Computed values

Task: estimate the r²SCAN+rVV10 with HSE06 band edges result for monoclinic BiVO4(010)/CaWO4(001).
Answer: E_v(film) - E_v(substrate) 0.965 eV and E_c(film) - E_c(substrate) -1.48 eV

Q: What does r2SCAN meta-GGA give for TaIr6Ga (#225)?
A: The shear elastic modulus is 155 GPa and the Young's modulus is 401 GPa.

Task: estimate the r²SCAN+rVV10 with HSE06 band edges result for ZrS3/Cu2WS4 bilayer.
Answer: E_c(top layer) - E_c(bottom layer) -0.743 eV

Task: estimate the r²SCAN+rVV10 result for R-3m RbHoS2(11-20) on I4/mmm Bi2O2Se(101).
Answer: work of interfacial separation 0.742 J/m2, smallest cross-interface atomic separation 2.22 Å and interfacial dipole energy 0.478 eV

Q: What does r²SCAN+rVV10 give for a film of trigonal La2O3(0001) on Lu2O3(110)?
A: The work of interfacial separation is 1.44 J/m2, the smallest cross-interface atomic separation is 2.12 Å and the interfacial dipole energy is 0.626 eV.

Task: estimate the r2SCAN meta-GGA result for La2MoN3 (Immm).
Answer: magnetic moment per atom 0.00 μB per atom

Task: estimate the r²SCAN+rVV10 result for a film of TaO2(100) on cubic ZnS(111)A, coincidence cell 2.
Answer: smallest cross-interface atomic separation 1.99 Å and interfacial dipole energy 0.0979 eV

Q: What does dielectric-dependent PBE0 give for amorphous Ta0.7P0.3O2.5 on GaN (remark: a learned potential made the glass)?
A: The theoretical band-gap energy of the gate insulator is 6.08 eV.

Q: What does r²SCAN+rVV10 give for the orthorhombic perovskite-type NaTaO3(120)–Ir(001) interface (remark: this method failed a lab check: a work of adhesion's change between two substrates)?
A: The work of separation (WoS) is 1.32 J/m2, the metal–substrate work of adhesion W_a (not exceeding 2σ_metal) is 1.32 J/m2 and the contact angle is 129 °.

Q: What does r²SCAN+rVV10 with HSE06 band edges give for single-layer antimonene contacted by Mg(0001) (remark: this method failed a lab check: a barrier's change between two contacts, against spectra)?
A: The n-type barrier height is 0.684 eV and the p-type barrier height is 0.785 eV.

Task: estimate the GGA-PBEsol result for YBe2C4 (#63).
Answer: magnetic moment per atom 0.00 μB per atom

Q: What does r2SCAN meta-GGA give for MoSi2 on CdSe(000-1)?
A: The interface energy is 1.67 J/m2.

Task: estimate the r²SCAN+rVV10 result for TiNi9Ge2 (Cmmm) (partner: Cu(001)).
Answer: adhesion energy per unit area on Cu(001) calculated with r2SCAN+rVV10 3.47 J/m2, W_ad/W_coh with Cu(001) (r²SCAN+rVV10) 0.85 and r2SCAN+rVV10 interfacial energy with Cu(001) 0.92 J/m2

Task: estimate the HSE06 + spin-orbit coupling result for the In0.4375Ga0.5625As0.5625P0.4375/Ga0.625Al0.375As interface, pseudomorphic on GaAs(001).
Answer: E_c(second layer) - E_c(first layer) 0.412 eV, E_v(first layer) - E_v(second layer) 0.119 eV, theoretical band gap E_g of the first layer 1.28 eV and theoretical band gap E_g of the second layer 1.81 eV

Q: What does r²SCAN+rVV10 give for a film of Au(100) on orthorhombic CsPbBr3(010) (remark: this method failed a lab check: work of separation)?
A: The work of interfacial separation is 0.682 J/m2.

Q: What does r²SCAN+rVV10 give for a film of LiI(100) on SrCuAs(10-10)?
A: The work of interfacial separation is 0.531 J/m2, the smallest cross-interface atomic separation is 2.65 Å and the interfacial dipole energy is -0.651 eV.